Computed values

Calculations on a complex of a F substitutional on O and a F substitutional on O in HfO₂ [Pca2₁, No. 29] (charge +1, spin 1/2, on the O site with 3 Hf at a mean 2.10 Å and the O site with 3 Hf at a mean 2.10 Å, about C1 symmetry, nucleus: Hf with 7 O at 2.04 to 2.27 Å, 5.8 Å from the atom with the most spin) with r2SCAN on HSE06 geometries (remark: hardly checked against measurements for such a metal; this charge is never the stable one; the electron may be partly the host's own; the orbital term is left out, and may be large; the isotropic part lacks core polarization) yield an A_iso(¹⁷⁷Hf) of 13.6 MHz and a ¹⁷⁷Hf anisotropic hyperfine parameter b (A∥ = a + 2b) of 0.38 MHz.
Calculations on an ordered monolayer of the amine C10H6F17N (R-NH2 → RNH2*, R = 1H,1H,2H,2H-perfluorodecyl) on clean aluminum (111) surface (3.63 molecules per nm², 1 per cell) with rev-vdW-DF2 (remark: not checked against measurements; a thicker slab binds a little more weakly) yield an energy change per molecule on reaction of the gas with the uncoated surface (negative if energy is released) of -1.40 eV and a reaction energy per unit area relative to the uncoated surface and gas-phase molecules (negative = favorable) of -5.1 eV/nm².
With HSE, we obtain for Nb on Mg's site in MgZnSe2 [P-4m2] (an ordered alloy) (remark: less sure for a partly filled d or f shell; the host's gap may be too narrow) a transition level ε(+/2+) measured from the VBM of 0.81 eV, a transition level ε(+/2+) measured down from the CBM of 2.14 eV, a transition level ε(0/+) measured from the VBM of 2.53 eV and a transition level ε(0/+) measured down from the CBM of 0.41 eV.
With RPBE on r2SCAN geometries, we obtain for Li on Mo's site in amorphous Mo2C (mean over sites) (remark: not checked against measurements; a learned potential made the glass) a substitutional formation energy referenced to bulk Li and bulk Mo of 0.47 eV.